KO<sub>2</sub>Pr in R-3m / DD-r²SCANH (remark: 4f levels left out) / calculated band gap: 6.39 eV